compound  symmetry  system  method  remark  Ga 2p binding energy shift with respect to the pristine bulk [eV]
InGaZnO4  P2/m, #10  complex formed by a substitutional N impurity at the O site and a substitutional Sn impurity at the Ga site, Ga and Zn ordered in rows, charge 0, on the O site with 2 Ga at 1.88 to 2.15 Å and 2 Zn at 1.97 Å, atom: Ga with 1 N at 1.88 Å and 3 O at 1.90 to 1.91 Å, 1.9 Å from the defect  HSE06 ΔSCF on r2SCAN geometries  such values missed their lab check, which had only other elements  -0.32